Formula; Case; Method; Result
aqueous [Ba(C2H6O7P2)(H2O)7]; "tricapped trigonal prismatic, singlet, ligand bound by 2 phosphoryl O, protonated at alcohol O and phosphoryl O ×2; ligand, in any protonation state: 1-hydroxyethane-1,1-diphosphonate"; ωB97M-V/SMD//B3LYP-D4 with no outer waters; "E_HOMO -9.739 eV; LUMO level (possibly a diffuse orbital) 0.319 eV; continuum solvation free energy ΔG_solv -361.3 kJ mol⁻¹; molecular dipole moment 26.94 D"
[Zr(C6H12NO3)(OH)(H2O)] (solvent: water); "distorted octahedral, singlet, ligand bound by 3 alcohol O and 1 amine N; ligand, in any protonation state: triethanolamine"; ωB97M-V/SMD//B3LYP-D4 with no outer waters; "E_HOMO -9.312 eV; LUMO level (possibly a diffuse orbital) 0.773 eV; continuum solvation free energy ΔG_solv -119.8 kJ mol⁻¹; molecular dipole moment 10.77 D"
aqueous [Ti(C3H5O3)(OH)(H2O)3]²⁺; "distorted octahedral, singlet, ligand bound by 1 alcohol O and 1 carboxyl O, protonated at carboxyl O; ligand, in any protonation state: L-lactate"; ωB97M-V/SMD//B3LYP-D4 with no outer waters; "E_HOMO -11.503 eV; LUMO level (possibly a diffuse orbital) -0.612 eV; continuum solvation free energy ΔG_solv -874.9 kJ mol⁻¹; dipole moment (origin at the center of mass) 10.55 D"